## clean TiN(100), reaction Ru(EtCp)2 → C14H17Ru* + H* (by C-H scission, on the surface's metal atoms; Ru(EtCp)2 = bis(ethylcyclopentadienyl)ruthenium) at a full inhibitor layer of 2,2,6,6-tetramethyl-3,5-heptanedione (enol) (bound by Hthd → C11H19O2* + ½ H2; 1.7 per nm²), less one molecule per cell,, 1.78 nm² surface unit cell, gas-phase pressure of 10 Pa
transition-state theory on optB88-vdW//r²SCAN+rVV10 results
remark: not checked against measurements; a higher saddle may lie on the way; no saddle was found; the products lie above the transition state; with estimated vibrations
log10 of the reactive sticking probability at 250 °C: -1.4